Calculated properties

N2 as a molecular interstitial in an amorphous oxide with cation composition In:Ga = 1:5 by HSE (remark: a learned potential made the glass; not checked against measurements; a lower hop is often missed; one hop doesn't show how mobile it is) => scatter (one standard deviation) among sites beside voids of the barrier for the easiest single jump of N2 to another position in charge state 0 0.78 eV